Simulation summary

Q: What does r2SCAN+rVV10 give for B2H6 adsorbed on hydroxylated hexagonal La2O3(0001), with 10.0 OH per nm² (coverage 0.83 per nm², intact) (remark: one of several forms of this termination; the surface is metastable, as it has a lower form; at best metastable, as a reacted form is lower in r2SCAN+rVV10)?
A: The nearest nonbonded approach of adsorbate H to surface La is 3.12 Å and the largest Δr(B–H) upon adsorption is 0.018 Å.